Computed values

Q: What does r²SCAN+rVV10 give for PmLuSe3 (Cmcm) (remark: 4f levels left out)?
A: The calculated minimum direct energy gap is 1.15 eV.

Q: What does HSE06 give for SrYPuO6 (P-31c)?
A: The calculated minimum direct energy gap is 3.30 eV.

Q: What does HSE06 give for beryllium cobalt chloride (Be2CoCl6) (C2/c)?
A: The calculated minimum direct energy gap is 4.66 eV.

Q: What does HSE06 give for CsFePO4·6H2O (Imm2)?
A: The calculated minimum direct energy gap is 3.78 eV.

Task: estimate the HSE06 result for Ho2 O4 S1 Si1 (Pbcm) (remark: 4f levels left out).
Answer: calculated minimum direct energy gap 3.79 eV

Q: What does HSE06 give for ZrSeSI2 (P-1)?
A: The calculated minimum direct energy gap is 2.07 eV, the calculated band gap including spin-orbit coupling is 1.93 eV and the calculated SOC-corrected minimum direct gap is 1.99 eV.

Q: What does HSE06 give for rubidium titanium chloride (Rb3TiCl6) (P-1)?
A: The calculated minimum direct energy gap is 2.83 eV.

Task: estimate the r²SCAN+rVV10 result for Lu2Te5O13 (P-1).
Answer: calculated minimum direct energy gap 3.50 eV and calculated band gap including spin-orbit coupling 3.28 eV